Simulation summary

crystal	symmetry	functional	result
CoWP	P-62m, no. 189	r2SCAN meta-GGA	resistivity times mean free path along worst axis 19.9 ×10⁻¹⁶ Ω m²
Si3CCl8	P-1, no. 2	r2SCAN+rVV10	field gradient Vzz (C) -0.28 ×10²¹ V/m²; field gradient's asymmetry (C) 0.37